{"compound": "Zn5Te3Se2", "space_group": "C2, #5", "method": "PET-MAD-S 1.6 (machine-learned potential)", "formation energy from the elements [eV per atom]": -0.7}
{"compound": "NaIrS2(11-20)", "space_group": "P-3m1, #164", "system": "d_slab = 9.1 Å", "method": "HISS", "calculated direct gap E_g,dir [eV]": 1.728}
{"compound": "Al2B6P2Sb5As", "space_group": "Cm", "method": "DFT-HSE06", "calculated energy gap [eV]": 0.0}
{"compound": "Sc4InAlN6", "space_group": "P3m1, #156", "system": "O replacing N (site 1 of 6), substituted fraction x = 1/24", "method": "r2SCAN+rVV10", "calculated max. energy gap near E_F [eV]": 1.012, "calculated highest occupied to lowest unoccupied eigenvalue gap [eV]": 0.000}
{"compound": "ZrSn3Se8", "space_group": "P2/m, #10", "method": "optPBE-vdW", "remark": "doubtful", "electronic DOS in a window of about ±0.4 eV centered on the Fermi energy [states/eV per atom]": 0.245}
{"compound": "Ag2In", "system": "(101)-cut slab, approximately 8 Å thick, {610} in cubic notation, with bismuth replacing the outermost indium", "method": "DFT-r2SCAN", "electronic DOS in a window of about ±0.2 eV centered on the Fermi energy [states/eV per atom]": 0.361}
{"compound": "PdGa3Sn(010)", "space_group": "P2_1/m, #11", "system": "d_slab = 3.9 Å", "method": "DFT (LDA)", "electronic DOS in a window of about ±0.2 eV centered on the Fermi energy [states/eV per atom]": 0.370}
{"compound": "orthorhombic Cu2GeSe3", "system": "Si replacing Cu, substituted fraction x = 1/10", "method": "DFT-PBEsol", "remark": "doubtful: it relaxed to a cell whose proportions differ from the given one's by over 8%", "electronic DOS in a window of about ±0.4 eV centered on the Fermi energy [states/eV per atom]": 0.213}
{"compound": "Zn2GaNO2", "space_group": "Cmc2_1, #36", "method": "DFT-PBEsol", "hole effective mass (harmonic mean over directions) [m_0]": 0.562, "Hill shear modulus [GPa]": 57.37, "VRH Young's modulus [GPa]": 153.1, "ν_VRH": 0.335, "speed of sound (longitudinal, polycrystalline) [km s⁻¹]": 6.285}
{"compound": "Heusler ErPd2In(110)", "system": "d_slab = 4.7 Å", "method": "DFT-PBEsol", "net magnetic moment μ [μB per atom]": 0.6}
{"compound": "SiSe", "space_group": "Cmc2_1, #36", "system": "isolated sheet, thickness 1 layer", "method": "HISS", "E_vac − E_VBM [eV]": 5.6}
{"compound": "SrYBS4", "space_group": "P21/m", "system": "neutral B vacancy, 28-atom cell", "method": "DFT-r2SCAN", "mean radial displacement of the defect's first coordination shell (positive outward) [Å]": -0.031, "largest displacement of a host atom [Å]": 0.466}
{"compound": "Mn2GeI6", "space_group": "P-31m, #162", "system": "isolated sheet, N = 2 layers", "method": "HSEsol", "remark": "not the ground state", "electron affinity (EA) [eV]": 3.0}
{"compound": "PbSiO3", "space_group": "Pm-3m, #221", "method": "AM05", "speed of sound (longitudinal, polycrystalline) [km s⁻¹]": 6.590, "polycrystalline transverse sound velocity [km s⁻¹]": 3.816, "θ_D^el [K]": 583.7}
{"compound": "ZnSi2O5", "space_group": "Cmcm, #63", "method": "DFT-PBEsol", "frequency of the lowest Γ-point optical mode (negative values denote imaginary frequencies) [cm-1]": 109.1}
{"compound": "TaW2MoP4", "space_group": "P-6m2, #187", "system": "Cl replacing P (next to 3 Ta and 3 W), substituted fraction x = 1/16", "method": "DFT-PBEsol", "substitutional energy [eV]": 3.0}
{"compound": "VPd2Au(11-20)", "space_group": "R3m, #160", "system": "d_slab = 5.5 Å", "method": "DFT-r2SCAN", "remark": "doubtful", "net magnetic moment μ [μB per atom]": 0.1}
{"compound": "ZrRhCuIn(110)", "space_group": "F-43m, #216", "system": "d_slab = 4.5 Å", "method": "WC", "work function [eV]": 3.7}
{"compound": "InPS3Se", "space_group": "P1, #1", "system": "Te replacing S (site 2 of 3), substituted fraction x = 1/18", "method": "DD-PBE0", "calculated max. energy gap near E_F [eV]": 3.236, "calculated highest occupied to lowest unoccupied eigenvalue gap [eV]": 3.236}
{"compound": "Fe2MnSnN", "space_group": "P4/mmm", "method": "DFT (LDA)", "remark": "doubtful", "electronic DOS in a window of about ±0.4 eV centered on the Fermi energy [states/eV per atom]": 1.150}
{"compound": "Nb4VC2N3", "space_group": "P3m1, #156", "system": "neutral C vacancy (next to 3 Nb and 3 V), relative to the pure elements, supercell of 40 atoms", "method": "DFT-HSE06", "remark": "doubtful: it includes the strain energy of another functional's geometry", "energy of formation [eV]": 1.4}
{"compound": "TaNi5(100)", "space_group": "Cmmm, #65", "system": "d_slab = 9.0 Å", "method": "vdW-DF3-opt1", "work function [eV]": 4.8}
{"compound": "Mg2Ir5CuB2", "space_group": "P4/mbm, #127", "system": "Pt replacing Ir (4-fold site), substituted fraction x = 1/20", "method": "DFT-PBEsol", "remark": "doubtful", "electronic DOS in a window of about ±0.4 eV centered on the Fermi energy [states/eV per atom]": 0.478}
{"compound": "InGa5P2As4", "space_group": "Cm, #8", "system": "neutral Ga vacancy (site 4 of 5), supercell size: 36 atoms", "method": "OFR2", "calculated max. energy gap near E_F [eV]": 0.709, "calculated highest occupied to lowest unoccupied eigenvalue gap [eV]": 0.000}